Q: What does RPBE + transition-state theory with r2SCAN vibrations give for interstitial rhenium in Al6Re (Cmcm) (remark: the same calculation in r2SCAN missed its lab check on diffusion in compounds; a lower path may exist)?
A: The base-10 logarithm of the a-axis defect diffusivity in cm²/s at 300 °C is -13.6.

Q: What does PBEsol + transition-state theory with r2SCAN vibrations give for the Si monovacancy on the Si termination of ThSi2-type LaSi2(101) (top atoms shifted to the lowest form found in the cut's own cell) (remark: the same calculation in r2SCAN missed its lab check on pure metals' adatoms; this form of the face wouldn't be stable in equilibrium)?
A: The log10 of the surface-defect hopping diffusivity in cm²/s at 300 °C, parallel to [010] is -8.7, the lg(δD) for surface mass transport parallel to [010], δD in cm³/s, T = 100 °C, stoichiometric crystal is -23.7, the lg(δD) for surface mass transport parallel to [010], δD in cm³/s, T = 300 °C, stoichiometric crystal is -19.4 and the lg(δD) for surface mass transport parallel to [010], δD in cm³/s, T = 400 °C, stoichiometric crystal is -18.1.